Computed values

homogeneous gas-phase protolytic reaction between NiCl₂ and HBr producing NiBrCl and HCl
functional: transition-state theory with Eckart tunneling on CCSD(T)//ωB97X-D3(BJ)
remark: the same calculation in ωB97M-V missed its lab check on rates; a large T1 diagnostic; overstated, as the saddle lies below the reactants; its basis overbinds saddles with such heavy atoms, so the barrier is probably too low
log10 of the rate constant in cm³ molecule⁻¹ s⁻¹ (100 °C, high-pressure limit): -10.2
log10 of the rate constant in cm³ molecule⁻¹ s⁻¹ (200 °C, high-pressure limit): -10.5
log10 of the rate constant in cm³ molecule⁻¹ s⁻¹ (300 °C, high-pressure limit): -10.6
log10 of the rate constant in cm³ molecule⁻¹ s⁻¹ (400 °C, high-pressure limit): -10.7

the gas-phase protolysis Nb(OH)F4 + H2O → Nb(OH)2F3 + HF
functional: transition-state theory with Eckart tunneling on r2SCAN-D4//ωB97X-D3(BJ)
remark: the same calculation in ωB97M-V missed its lab check on rates
log10 of the rate constant in cm³ molecule⁻¹ s⁻¹ (100 °C, high-pressure limit): -14.6
log10 of the rate constant in cm³ molecule⁻¹ s⁻¹ (200 °C, high-pressure limit): -14.1
log10 of the rate constant in cm³ molecule⁻¹ s⁻¹ (300 °C, high-pressure limit): -13.9
log10 of the rate constant in cm³ molecule⁻¹ s⁻¹ (400 °C, high-pressure limit): -13.8

abstraction reaction Nb(CH₃O)₅ + NH₂ → Nb(CH₃O)₄(HCHO) + NH₃ in the gas phase
functional: transition-state theory with Eckart tunneling on PBE0-D3(BJ)//ωB97X-D3(BJ)
remark: not checked against measurements; overstated, as the saddle lies below the reactants
log10 of the rate constant in cm³ molecule⁻¹ s⁻¹ (100 °C, high-pressure limit): -10.7
log10 of the rate constant in cm³ molecule⁻¹ s⁻¹ (200 °C, high-pressure limit): -11.4
log10 of the rate constant in cm³ molecule⁻¹ s⁻¹ (300 °C, high-pressure limit): -11.8
log10 of the rate constant in cm³ molecule⁻¹ s⁻¹ (400 °C, high-pressure limit): -12.0

homogeneous gas-phase protolytic reaction between RuCl₂(CO)₃ and HCOOH producing Ru(HCOO)Cl(CO)₃ and HCl
functional: transition-state theory with Eckart tunneling on PBE0-D3(BJ)//ωB97X-D3(BJ)
remark: the same calculation in ωB97M-V missed its lab check on rates; overstated, as the saddle lies below the reactants
log10 of the rate constant in cm³ molecule⁻¹ s⁻¹ (100 °C, high-pressure limit): -11.6
log10 of the rate constant in cm³ molecule⁻¹ s⁻¹ (200 °C, high-pressure limit): -12.4
log10 of the rate constant in cm³ molecule⁻¹ s⁻¹ (300 °C, high-pressure limit): -12.8
log10 of the rate constant in cm³ molecule⁻¹ s⁻¹ (400 °C, high-pressure limit): -13.1

the gas-phase ligand exchange BH2Br + SiH4 → BH3 + SiH3Br
functional: transition-state theory with Eckart tunneling on PBE0-D3(BJ)//ωB97X-D3(BJ)
remark: not checked against measurements
log10 of the rate constant in cm³ molecule⁻¹ s⁻¹ (100 °C, high-pressure limit): -17.8
log10 of the rate constant in cm³ molecule⁻¹ s⁻¹ (200 °C, high-pressure limit): -16.7
log10 of the rate constant in cm³ molecule⁻¹ s⁻¹ (300 °C, high-pressure limit): -16.0
log10 of the rate constant in cm³ molecule⁻¹ s⁻¹ (400 °C, high-pressure limit): -15.4

the gas-phase protolysis TiFI3 + HF → TiF2I2 + HI
functional: transition-state theory with Eckart tunneling on CCSD(T)//ωB97X-D3(BJ)
remark: the same calculation in ωB97M-V missed its lab check on rates; its basis overbinds saddles with such heavy atoms, so the barrier is probably too low
log10 of the rate constant in cm³ molecule⁻¹ s⁻¹ (100 °C, high-pressure limit): -18.8
log10 of the rate constant in cm³ molecule⁻¹ s⁻¹ (200 °C, high-pressure limit): -17.5
log10 of the rate constant in cm³ molecule⁻¹ s⁻¹ (300 °C, high-pressure limit): -16.6
log10 of the rate constant in cm³ molecule⁻¹ s⁻¹ (400 °C, high-pressure limit): -15.9

protonolysis reaction NbBr₅ + (CH₃)₂NNH₂ → Nb(CH₃N(CH₃)NH)Br₄ + HBr in the gas phase
functional: transition-state theory with Eckart tunneling on ωB97M-V//ωB97X-D3(BJ)
remark: this method missed its lab check on rates; overstated, as the saddle lies below the reactants
log10 of the rate constant in cm³ molecule⁻¹ s⁻¹ (100 °C, high-pressure limit): -13.8
log10 of the rate constant in cm³ molecule⁻¹ s⁻¹ (200 °C, high-pressure limit): -14.2
log10 of the rate constant in cm³ molecule⁻¹ s⁻¹ (300 °C, high-pressure limit): -14.4
log10 of the rate constant in cm³ molecule⁻¹ s⁻¹ (400 °C, high-pressure limit): -14.5

homogeneous gas-phase protolytic reaction between W(OH)₃Cl₃ and H₂O producing W(OH)₄Cl₂ and HCl
functional: transition-state theory with Eckart tunneling on PBE0-D3(BJ)//ωB97X-D3(BJ)
remark: the same calculation in ωB97M-V missed its lab check on rates; a lower saddle may exist
log10 of the rate constant in cm³ molecule⁻¹ s⁻¹ (100 °C, high-pressure limit): -22.0
log10 of the rate constant in cm³ molecule⁻¹ s⁻¹ (200 °C, high-pressure limit): -20.4
log10 of the rate constant in cm³ molecule⁻¹ s⁻¹ (300 °C, high-pressure limit): -19.3
log10 of the rate constant in cm³ molecule⁻¹ s⁻¹ (400 °C, high-pressure limit): -18.5

the gas-phase abstraction Si(OCH3)4 + OH → Si(OCH2)(OCH3)3 + H2O
functional: transition-state theory with Eckart tunneling on PBE0-D3(BJ)//ωB97X-D3(BJ)
remark: overstated, as the saddle lies below the reactants
log10 of the rate constant in cm³ molecule⁻¹ s⁻¹ (100 °C, high-pressure limit): -9.5
log10 of the rate constant in cm³ molecule⁻¹ s⁻¹ (200 °C, high-pressure limit): -10.0
log10 of the rate constant in cm³ molecule⁻¹ s⁻¹ (300 °C, high-pressure limit): -10.4
log10 of the rate constant in cm³ molecule⁻¹ s⁻¹ (400 °C, high-pressure limit): -10.7

the gas-phase protolysis Pt(CH3)3Cp + CH3SH → Pt(CH3S)(CH3)2Cp + CH4
functional: transition-state theory with Eckart tunneling on PBE0-D3(BJ)//ωB97X-D3(BJ)
remark: the same calculation in ωB97M-V missed its lab check on rates
log10 of the rate constant in cm³ molecule⁻¹ s⁻¹ (100 °C, high-pressure limit): -31.4
log10 of the rate constant in cm³ molecule⁻¹ s⁻¹ (200 °C, high-pressure limit): -27.9
log10 of the rate constant in cm³ molecule⁻¹ s⁻¹ (300 °C, high-pressure limit): -25.7
log10 of the rate constant in cm³ molecule⁻¹ s⁻¹ (400 °C, high-pressure limit): -24.0

the gas-phase ligand exchange MoO(CH3)3Cl + Al(CH3)3 → MoO(CH3)4 + Al(CH3)2Cl
functional: transition-state theory with Eckart tunneling on r2SCAN-D4//ωB97X-D3(BJ)
remark: not checked against measurements; a lower saddle may exist; overstated, as the saddle lies below the reactants
log10 of the rate constant in cm³ molecule⁻¹ s⁻¹ (100 °C, high-pressure limit): -13.0
log10 of the rate constant in cm³ molecule⁻¹ s⁻¹ (200 °C, high-pressure limit): -13.5
log10 of the rate constant in cm³ molecule⁻¹ s⁻¹ (300 °C, high-pressure limit): -13.8
log10 of the rate constant in cm³ molecule⁻¹ s⁻¹ (400 °C, high-pressure limit): -14.0

gas-phase protolysis RuCp2 + CH3SH → Ru(CH3S)Cp + CpH
functional: transition-state theory with Eckart tunneling on r2SCAN-D4//ωB97X-D3(BJ)
remark: the same calculation in ωB97M-V missed its lab check on rates; part of the path wasn't followed, so the barrier may be higher
log10 of the rate constant in cm³ molecule⁻¹ s⁻¹ (100 °C, high-pressure limit): -35.1
log10 of the rate constant in cm³ molecule⁻¹ s⁻¹ (200 °C, high-pressure limit): -29.3
log10 of the rate constant in cm³ molecule⁻¹ s⁻¹ (300 °C, high-pressure limit): -25.9
log10 of the rate constant in cm³ molecule⁻¹ s⁻¹ (400 °C, high-pressure limit): -23.8